First-principles data

Formula & Case & Functional & Remark & Result \\
\hline
gas-phase reaction AsEt3 + H2O → AsEt2(OH) + C2H6 & - & CCSD(T)//PBE0-D3(BJ) & not checked against measurements; the barrier from the reactants' complex may be much higher & one-step enthalpic barrier at 298 K, measured from the isolated reactants 271.5 kJ mol⁻¹ \\
gas-phase reaction SiHMe3 → SiMe2 + CH4 & - & CCSD(T)//PBE0-D3(BJ) & the same calculation in ωB97M-V missed its lab check & one-step activation enthalpy at 298 K 314.9 kJ mol⁻¹ \\
the gas-phase reaction La(OtBu)3 + H2O → La(OH)(OtBu)2 + tBuOH & - & PBE0-D3(BJ) & not checked against measurements; the saddle lies below the separated products; the reactants first form a complex; the barrier from the reactants' complex may be much higher & one-step enthalpic barrier at 298 K, measured from the isolated reactants -65.0 kJ mol⁻¹; entropy of the transition state relative to the separated reactants at 298 K and 1 bar, single step -149 J/(mol K) \\
the gas-phase reaction B(nPr)3 → BH(nPr)2 + propene & - & ωB97M-V & this method missed its lab check; the saddle lies below the separated products & one-step activation enthalpy at 298 K 120.9 kJ mol⁻¹; one-step free-energy barrier, ΔG‡, at T = 298 K and p = 1 bar 125 kJ mol⁻¹; one-step free-energy barrier, ΔG‡, at T = 500 K and p = 1 bar 127 kJ mol⁻¹; one-step free-energy barrier, ΔG‡, at T = 700 K and p = 1 bar 130 kJ mol⁻¹; S$_{TS}$ − S$_{reactants}$ at 298 K and 1 bar, single step -14 J/(mol K) \\
bimolecular gas-phase exchange InCl$_{3}$ + SiH$_{2}$Cl$_{2}$ → InHCl$_{2}$ + SiHCl$_{3}$ & - & r²SCAN-D4//ωB97X-D3(BJ) & not checked against measurements & enthalpic barrier at 298 K from infinitely separated reactants along the singlet reaction path 57.7 kJ mol⁻¹ \\
gas-phase reaction between MoO$_{2}$Br$_{2}$ and CH$_{4}$ yielding the addition product Mo(CH$_{3}$O)(OH)Br$_{2}$ & - & CCSD(T)//ωB97X-D3(BJ) & not checked against measurements; its basis overbinds saddles with such heavy atoms, so the barrier is probably too low & enthalpic barrier at 298 K from infinitely separated reactants along the singlet reaction path 317.5 kJ mol⁻¹ \\
gas-phase reaction Hf(NHtBu)4 → Hf(NH2)(NHtBu)3 + Me2C=CH2 & - & PBE0-D3(BJ) & not checked against measurements & one-step activation enthalpy at 298 K 281.5 kJ mol⁻¹; S$_{TS}$ − S$_{reactants}$ at 298 K and 1 bar, single step 2 J/(mol K) \\
the gas-phase reaction Mo(cyclo[CH2CHCHCHCHCHCH])(CO)2 + Si(OH)2(OSiH3)2 → MoH(cyclo[CH2CHCHCHCHCHCH])(OSi(OH)(OSiH3)2)(CO)2 & second reactant: a molecular model of a geminal silanol; surface modeled: silica & r²SCAN-D4//ωB97X-D3(BJ) & not checked against measurements & enthalpic barrier at 298 K from infinitely separated reactants along the singlet reaction path -28.1 kJ mol⁻¹ \\
the gas-phase reaction ZrH4 + H2O → ZrH3(OH) + H2 & - & CCSD(T)//PBE0-D3(BJ) & not checked against measurements; the reactants first form a complex; the barrier from the reactants' complex may be much higher & one-step enthalpic barrier at 298 K, measured from the isolated reactants -52.7 kJ mol⁻¹ \\
gas-phase reaction SiCl3(NEt2) → SiCl3(NHEt) + C2H4 & - & ωB97M(2)//PBE0-D3(BJ) & not checked against measurements & one-step activation enthalpy at 298 K 308.5 kJ mol⁻¹ \\
gas-phase reaction S(NEtMe)2 → S(NHMe)(NEtMe) + C2H4 & - & ωB97M-V//PBE0-D3(BJ) & not checked against measurements & one-step activation enthalpy at 298 K 284.5 kJ mol⁻¹; one-step free-energy barrier, ΔG‡, at T = 298 K and p = 1 bar 286 kJ mol⁻¹; one-step free-energy barrier, ΔG‡, at T = 500 K and p = 1 bar 287 kJ mol⁻¹; one-step free-energy barrier, ΔG‡, at T = 700 K and p = 1 bar 287 kJ mol⁻¹ \\
gas-phase reaction between MoOCl$_{3}$ and H$_{2}$O yielding the addition product Mo(OH)$_{2}$Cl$_{3}$ & - & PBE0-D3(BJ)//ωB97X-D3(BJ) & not checked against measurements & enthalpy barrier at 298 K with respect to the free reactants on the doublet potential energy surface 67.9 kJ mol⁻¹ \\
gas-phase abstraction pathway from SiH$_{3}$CH$_{3}$ + OH to SiH$_{3}$CH$_{2}$ + H$_{2}$O & - & CCSD(T)//ωB97X-D3(BJ) & the same calculation in ωB97M-V missed its lab check on activation energies & enthalpy barrier at 298 K with respect to the free reactants on the doublet potential energy surface 10.4 kJ mol⁻¹ \\
gas-phase reaction TaHCl4 → TaCl3 + HCl & - & ωB97M-V//PBE0-D3(BJ) & not checked against measurements; the program warned about an electronic state & one-step activation enthalpy at 298 K 236.2 kJ mol⁻¹; one-step free-energy barrier, ΔG‡, at T = 298 K and p = 1 bar 230 kJ mol⁻¹; one-step free-energy barrier, ΔG‡, at T = 500 K and p = 1 bar 229 kJ mol⁻¹; one-step free-energy barrier, ΔG‡, at T = 700 K and p = 1 bar 228 kJ mol⁻¹ \\
the gas-phase protolysis Si(CH3)3(N(CH3)2) + HI → SiI(CH3)2(N(CH3)2) + CH4 & - & ωB97M-V//ωB97X-D3(BJ) & this method missed its lab check on activation energies & enthalpic barrier at 298 K from infinitely separated reactants along the singlet reaction path 107.0 kJ mol⁻¹ \\
formation of PtH(OH)Cl2(CO)2 from PtCl2(CO)2 and H2O by gas-phase oxidative addition & - & r²SCAN-D4//ωB97X-D3(BJ) & the same calculation in ωB97M-V missed its lab check on activation energies & enthalpic barrier at 298 K from infinitely separated reactants along the singlet reaction path 240.7 kJ mol⁻¹ \\
gas-phase reaction SeI2 + H2O → SeI(OH) + HI & - & ωB97M(2)//PBE0-D3(BJ) & not checked against measurements; the barrier from the reactants' complex may be much higher & one-step enthalpic barrier at 298 K, measured from the isolated reactants 127.0 kJ mol⁻¹ \\
gas-phase reaction SeH(CF3) → Se + CHF3 & - & ωB97M-V & not checked against measurements; the products need a change of spin & one-step activation enthalpy at 298 K 259.8 kJ mol⁻¹; one-step free-energy barrier, ΔG‡, at T = 298 K and p = 1 bar 261 kJ mol⁻¹; one-step free-energy barrier, ΔG‡, at T = 500 K and p = 1 bar 262 kJ mol⁻¹; one-step free-energy barrier, ΔG‡, at T = 700 K and p = 1 bar 264 kJ mol⁻¹; S$_{TS}$ − S$_{reactants}$ at 298 K and 1 bar, single step -3 J/(mol K) \\
gas-phase reaction Rh(C5Me5)(CO)2 + H2 → RhH(CO)2 + C5Me5H & - & ωB97M(2)//PBE0-D3(BJ) & not checked against measurements; the saddle lies below the separated products; oxidative addition wasn't searched & one-step enthalpic barrier at 298 K, measured from the isolated reactants 177.1 kJ mol⁻¹ \\
gas-phase reaction SiCl3OC(CH3)(CHC(CH3)(O)) → CH3CCC(CH3)O + SiCl3OH & - & ωB97M-V//PBE0-D3(BJ) & this method missed its lab check on main-group barriers & ΔH‡(298 K), single step 312.9 kJ mol⁻¹ \\
the gas-phase reaction MoOCl4 + Si(OH)(OSiH3)3 → MoO(OH)Cl3 + SiCl(OSiH3)3 & second reactant: a molecular model of a lone silanol; surface modeled: silica & PW6B95-D3(BJ)//ωB97X-D3(BJ) & not checked against measurements & enthalpic barrier at 298 K from infinitely separated reactants along the singlet reaction path 44.9 kJ mol⁻¹ \\
the gas-phase reaction Hf(NMe2)3(OEt) → HfH(NMe2)3 + MeCHO & - & PBE0-D3(BJ) & not checked against measurements; the saddle lies below the separated products; a lower saddle may have been missed & one-step activation enthalpy at 298 K 212.2 kJ mol⁻¹; S$_{TS}$ − S$_{reactants}$ at 298 K and 1 bar, single step -21 J/(mol K) \\
gas-phase reaction ZrCl3(NiPr2) → ZrCl3(NHiPr) + propene & - & r²SCAN-D4//PBE0-D3(BJ) & not checked against measurements & one-step activation enthalpy at 298 K 248.7 kJ mol⁻¹ \\
the gas-phase reaction Al(OEt)3 → AlH(OEt)2 + MeCHO & - & ωB97M(2)//PBE0-D3(BJ) & not checked against measurements; the saddle lies below the separated products & one-step activation enthalpy at 298 K 165.7 kJ mol⁻¹ \\